DFT results

RPBE//rev-vdW-DF2 gives the reaction TiCpCl2* → TiCl2* + (Cp)* on Si/Ti-terminated C54-TiSi2(131) (axes a < b < c) (remark: this method puts whole depositions too far uphill) a reaction energy at infinite separation of the adsorbed species of -0.14 eV.

TASK gives an O vacancy with added 2 H near the interface of orthorhombic HfO2(100) on amorphous SiO2 (0.3 Å into the orthorhombic HfO2 from interface 1) (remark: one site in one model; a metastable level in HSE06; the same calculation in HSE06 missed its lab check) an ε(+2/+1) above the valence band of orthorhombic-phase HfO2 of 4.98 eV and an ε(+1/0) above the valence band of orthorhombic-phase HfO2 of 2.16 eV.

ωB97M-V/C-PCM//B3LYP-D4 gives the wet acid-etch step hydrolysing the Sn-O bond of SnF3-OSi(OH)3, a cluster model of Sn silicate, with H3O⁺ in water (3 further explicit waters, etchant at 1 mol/L, hydrolysis) (remark: this method missed its lab check; the change with temperature is unreliable; the metal has fewer neighbors than in many solids, so may react far more easily than its film; the metal may hold too few waters; ωB97M-V's barriers on metals are below measured ones; forms with a further bridge, which can be much lower, were left out) a log10 of the Eyring rate constant per bond (s⁻¹) at 80 °C and 1 M etchant of 6.7 and a log10 of the Eyring rate constant per bond (s⁻¹) at 160 °C and 1 M etchant of 8.0.

DFT (PBEsol) predicts that the band of the Ge-O stretch of OH bonded to Ge (one mode per cell) at the reacting site after the step H2O(g) → OH* + H* (at neighbouring atoms of two dimers in one row (bare Ge and bare Ge)) on clean 2×1-reconstructed Si(001) surface (2.4 nm² cell) (remark: the product may have lower forms) has a bond length averaged over the stretching bonds of 1.809 Å.